Rb2ThSi3O9 in P63/m was studied in DFT (r2SCAN), where its density of states effective mass for electrons equals 0.47 m_0, its 300 K effective density of conduction-band states N_C equals 8.2e+18 per cm³, its E_CB2 − E_CB1 equals 0.92 eV, its hole effective mass equals 3.9 m_0, its valence band DOS mass equals 8.1 m_0 and its VB effective density of states at 300 K equals 5.8e+20 per cm³.
Ru4Hf3Sb in R-3m was studied in DFT (r2SCAN), where its calculated energy band gap equals 0.0 eV.